Computed values

PET-OMat-S (machine-learned potential) run on CNTi2(10-10) slab (#166), d_slab = 4.3 Å finished: surface energy = 3.5 J/m²
GGA-PBEsol run on Co2NbS2Sb(100) slab (#31), d_slab = 3.6 Å finished: electron affinity = 4.6 eV
MS2 run on Al6As8BGa (#156) finished: electron effective mass = 0.15 electron masses
GGA-PBE run on GeN2OSi (#4) finished: volume = 13 Å³ per atom
r²SCAN+rVV10 run on Cl5IMg3 (#157), sheet, 1L finished: electron affinity = 1.7 eV
HSE06@PBE run on AlOCl (Pmmn), sheet, 2 layers finished: electron affinity = 1.4 eV
r²SCAN+D3(BJ) run on ordered AlP0.2As0.6Sb0.2(010) slab (#8), d_slab = 4.1 Å finished: computed band gap = 2.3 eV
GGA-PBEsol run on Al3Ga2N6Sc (#8) finished: hole mass (harmonic mean over directions) = 2.917 m_e, shear modulus (Hill average) = 85.82 GPa, Young's modulus (Hill average) = 222.8 GPa, highest zone-centre vibration of the computed cell = 691.0 cm⁻¹, energy of mixing from GaAlN2 and ScAlN2 in the R3m structure = 13.38 meV/atom, Poisson's ratio (Hill average) = 0.298
GGA-PBEsol run on MnCoPtNi, (110) film, about 8 Å thick (on the ordered crystal's own axes), with Cu for the outermost Mn finished: mean distance to the nearest neighbour = 2.460 Å, height between the outermost atoms = 6.410 Å, distance from a replaced site to the nearest atom of the rest of the film = 2.482 Å
vdW-DF-C09 run on ordered In0.5Ga0.5Se (#156), sheet, 1L (remark: doubtful) finished: electron affinity = 4.3 eV
r2SCAN meta-GGA run on bcc elemental chromium(001) slab, d_slab = 9.9 Å (remark: doubtful) finished: density of states within about 0.2 eV of the Fermi level = 1.224 states/eV per atom
SevenNet-0 (machine-learned potential) run on MgSnSiO5 (Amm2) finished: volume = 12 Å³ per atom
GGA-PBE run on Mo2ReS8V, sheet finished: formation energy = -0.8 eV per atom
GGA-PBE run on GaHgInSe4 (#5) finished: electron effective mass = 0.11 electron masses
GGA-PBE run on Ni2HgSi (P4/mmm) finished: volume = 14 Å³ per atom
GGA-PBE run on OPb4SSeTe (#10) finished: volume = 28 Å³ per atom
r2SCAN meta-GGA run on Ni3CuAl4 (P4/mmm) finished: density of states within about 0.4 eV of the Fermi level = 0.313 states/eV per atom
r2SCAN meta-GGA run on YGaAl2N4 (C2/m), (010) surface, 6.1 Å film (remark: doubtful: the cells may differ in a second way, such as a distortion that only some of them made, so their differences needn't come from the stated change) finished: ionization energy = 3.8 eV
GFN1-xTB (tight binding) run on ordered Ge0.375Si0.625 (#35), neutral Si vacancy defect (site 3 of 3), supercell of 32 atoms finished: computed gap between filled and empty levels = 0.000 eV
GGA-PBE run on N2OSiTi (#8) finished: electron effective mass = 1.85 electron masses
r²SCAN+rVV10 run on CrB-type strontium monosilicide(001) slab, d_slab = 10.1 Å finished: work function = 3.0 eV
MACE-MPA-0 (machine-learned potential) run on CHf2O (#166) finished: shear modulus (Hill average) = 110.1 GPa, Young's modulus (Hill average) = 281.8 GPa, elastic constant C11 = 381.4 GPa, elastic constant C12 = 145.1 GPa, elastic constant C13 = 119.9 GPa, elastic constant C33 = 385.6 GPa
rSCAN run on ordered Sn0.25Si0.75 (#115) finished: density of states within about 0.4 eV of the Fermi level = 0.343 states/eV per atom
GGA-PBEsol run on Cu2HfP2 (P-3m1), (0001) surface, 18.3 Å film finished: mean distance to the nearest neighbour = 2.330 Å, distance between the film's outermost nuclei = 15.83 Å, shortest distance between two atoms = 2.189 Å